Simulation summary

We ran RPBE on Al at the Σ27 (115)[1-10] symmetric tilt grain boundary in fcc Cu (1.0 solute atoms per nm²) (remark: the same calculation in r2SCAN missed its lab check; may depend on the cell's size) and found that its strongest-binding-site segregation energy, relative to the most stable site in bulk Cu (negative if bound) is -0.06 eV.